compound  symmetry  case  functional  remark  result
bilayer of a-HfO2 on top of a-InGaZnO4  -  Al on Ga's site with added H (charge +1; 6.1 Å into the amorphous InGaZnO4 from the interface; nearest its centre are Al at 1.2 Å, H at 1.2 Å and O at 1.4 Å) in a stack  PBEsol on HSE06 geometries  atoms' shifts narrowly missed their lab check; one small model of the interface  defect-induced initial-state In 3d CLS of a single atom at 3.8 Å from the centre of the defect 0.41 eV; defect-induced initial-state O 1s CLS of a single atom at 3.9 Å from the centre of the defect 0.24 eV; defect-induced initial-state Ga 2p CLS of a single atom at 3.9 Å from the centre of the defect 0.16 eV; defect-induced initial-state Zn 2p CLS of a single atom at 4.1 Å from the centre of the defect 0.24 eV; defect-induced initial-state O 1s CLS of a single atom at 4.2 Å from the centre of the defect 0.12 eV
metathesis reaction Ga(CH3)3 + SiCl4 → Ga(CH3)2Cl + SiCl3CH3 in the gas phase  -  -  transition-state theory with Eckart tunneling on PBE0-D3(BJ)//ωB97X-D3(BJ)  not checked against measurements  decadic logarithm of the reaction rate constant in cm³ per molecule per second at 100 °C in the high-pressure limit -29.2; decadic logarithm of the reaction rate constant in cm³ per molecule per second at 200 °C in the high-pressure limit -26.2; decadic logarithm of the reaction rate constant in cm³ per molecule per second at 300 °C in the high-pressure limit -24.2; decadic logarithm of the reaction rate constant in cm³ per molecule per second at 400 °C in the high-pressure limit -22.8
amorphous In-Ga-Zn oxide (In:Ga:Zn = 1:1:4)  -  O atom (bonded to 1 In, 1 Ga and 2 Zn at 1.84 to 2.38 Å) (the higher in coupling of 2 such), defect-free, quenched sample 2  r2SCAN with semicore states  such values missed their lab check; a learned potential made the glass  electric quadrupole coupling constant C_Q of the O-17 nucleus 3.49 MHz
2H-WSe2  P63/mmc  As on W's site  DD-RSH-CAM  a charge may not be stable; a further charge may be stable; this method missed its lab check  lowest stable charge state -1 e
H-covered Si(001)-2×1, with one P atom in the nearest like top site that isn't bonded to the site  -  reaction H* + H* → H2(g) (recombinative desorption) at the two atoms of one dimer (Si-H and Si-H), no H on P, 2.36 nm² cell  RPBE//r2SCAN+rVV10  r2SCAN+rVV10 missed its lab check on barriers  activation barrier 2.53 eV; energy barrier of the reverse surface reaction, from adsorbed products 0.67 eV
reaction W(N(CH3)2)* + O* → W(CH3NCH2)* + OH* on W(110)  -  -  harmonic transition-state theory on RPBE//rev-vdW-DF2  -  base-10 logarithm of the per-site forward rate constant in s⁻¹ at 200 °C and unit coverages -6.3; base-10 logarithm of the per-site forward rate constant in s⁻¹ at 300 °C and unit coverages -3.0; base-10 logarithm of the per-site forward rate constant in s⁻¹ at 400 °C and unit coverages -0.7; log10 of the reverse reaction rate per site in s⁻¹ at unit coverages and 300 °C 3.3
the reaction PH* → H* + P* on Ni/Si-terminated NiSi(111)  -  -  harmonic transition-state theory on RPBE//rev-vdW-DF2  -  lg(k_fwd/s⁻¹) at 200 °C 11.4; lg(k_fwd/s⁻¹) at 300 °C 11.7; lg(k_fwd/s⁻¹) at 400 °C 12.0; log10 of the reverse reaction rate per site in s⁻¹ at unit coverages and 300 °C 4.3
otherwise clean Si(001)-(2×1) with one C substituent in the nearest equivalent top site unbonded to the site  -  reaction SiH3* → SiH2* + H* (decomposition of an adsorbed fragment; the group's H moves to a surface Si atom that is three or more bonds from its site, and its Si atom bonds to a surface Si atom that is bonded to its site) at the two atoms of one dimer (Si-SiH3 and Si-H), A = 2.36 nm² per surface cell  r2SCAN+rVV10  not checked against measurements; a bare dimer is flat rather than buckled in some state  reaction energy for forming the product at the most favorable site found -0.84 eV